Computed values

rhombohedral Bi<sub>16</sub>Te<sub>3</sub> (space group No. 166) was studied in r²SCAN+rVV10, where its nearest neighbours (Bi–Bi) equals 3.06 Å and its nearest neighbours (Bi–Te) equals 3.09 Å. rhombohedral Sc<sub>2</sub>Fe<sub>3</sub>Ir (space group No. 166) was studied in r2SCAN meta-GGA, where its nearest neighbours (Fe–Fe) equals 2.50 Å, its nearest neighbours (Fe–Ir) equals 2.56 Å and its nearest neighbours (Sc–Ir) equals 2.93 Å.